DFT results

r²SCAN run on orthorhombic Fe14RuIr (Cmmm, no. 65) finished: net spin moment = 2.5 μB/atom
r²SCAN run on orthorhombic Ti6IrZn (Amm2, no. 38) finished: net spin moment = 0.0 μB/atom
r²SCAN+U run on Na2PbNiO4 (P2/m) finished: net spin moment = 0.0 μB/atom
r²SCAN run on tetragonal YCo2Ga2B (P4/mmm, no. 123) finished: net spin moment = 0.3 μB/atom